formula	symmetry	case	theory	remark	result	expt.
Lu (lutecium)	P63/mmc	(11-20)-plane biaxial strain: +1%	DFT (PBEsol)	-	resistivity at 300 K 39.5 μΩ cm	unstrained Lu (hcp, P63/mmc): resistivity = 60 μΩ cm (298 K)
Pd2Ni	I4/mmm	-	PBEsol+SOC	-	density of states within about 0.2 eV of the Fermi level 1.548 states/eV per atom; largest spin moment on one atom 0.853 μB; largest orbital moment on one atom, in size 0.077 μB	-
TiWPtAl3	Amm2	-2% uniaxial strain along [010]	PET-MAD-S 1.6 (machine-learned potential)	-	energy relative to the unstrained cell 2.049 meV/atom; uniaxial stress, positive in tension -2.178 GPa	-
CaCu5-type SrPt5	-	(10-10) biaxial strain, ε_∥ = +2.4%, ε_⊥ = 0	HSE06 hybrid DFT	without LO-TO splitting	highest zone-center phonon 193 cm-1	-
Ba3Sc4O9	R-3	-	DD-r2SCANH	-	computed smallest direct gap 6.270 eV	-
PdCuIn2	P4/mmm	-	vdW-DF-cx	-	volume 17.3 Å³/atom	-
AgH3NBr	P21/m	-	r2SCAN+D3(BJ)	-	mean electronic relative permittivity 3.447; long-wavelength refractive index (mean over directions) 1.857	-
gray antimony (Sb)	-	-	HSE06 hybrid DFT	-	computed band gap 0.00 eV	Sb (amorphous): band gap = 0.1 eV